DFT results

Crystal	Symmetry	System	Theory	Substitution energy [eV]
Zr4Ag	I4/mmm	Au substituting for Ag, 1 of 5 replaced	HSE06 hybrid DFT	-1.04
CaTi2O4	Cmcm	Mo substituting for Ti, 1 of 12 replaced	r2SCAN meta-GGA	3.41
Ca4N2ClI	R-3m	As substituting for N, 1 in 8	r2SCAN+D3(BJ)	0.66
ilmenite cadmium metastannate	R-3	Ge substituting for O, 1 of 24 replaced	r2SCAN+D3(BJ)	6.83